Computed values

Task: estimate the r2SCAN+U result for LiMn(SO4)(OH) in P21/c.
Answer: square root of the per-axis mean-square displacement (MSD) of Li at 0 K 0.086 Å, square root of the per-axis mean-square displacement (MSD) of Mn at 0 K 0.047 Å, square root of the per-axis mean-square displacement (MSD) of H at 0 K 0.130 Å, square root of the per-axis mean-square displacement (MSD) of S at 0 K 0.043 Å and square root of the per-axis mean-square displacement (MSD) of O at 0 K 0.062 Å

Q: What does DFT-r2SCAN give for ZnPdO3 in R-3, rhombohedral?
A: The square root of the per-axis mean-square displacement (MSD) of Zn at 0 K is 0.042 Å, the square root of the per-axis mean-square displacement (MSD) of Pd at 0 K is 0.029 Å and the square root of the per-axis mean-square displacement (MSD) of O at 0 K is 0.052 Å.

Q: What does DFT-r2SCAN give for behierite (tantalum borate)?
A: The square root of the per-axis mean-square displacement (MSD) of Ta at 0 K is 0.024 Å, the square root of the per-axis mean-square displacement (MSD) of B at 0 K is 0.048 Å and the square root of the per-axis mean-square displacement (MSD) of O at 0 K is 0.048 Å.

Q: What does r2SCAN+U give for Cs2NaCoF6 in C2/m, monoclinic?
A: The square root of the per-axis mean-square displacement (MSD) of Cs at 0 K is 0.046 Å, the square root of the per-axis mean-square displacement (MSD) of Na at 0 K is 0.064 Å, the square root of the per-axis mean-square displacement (MSD) of Co at 0 K is 0.042 Å and the square root of the per-axis mean-square displacement (MSD) of F at 0 K is 0.070 Å.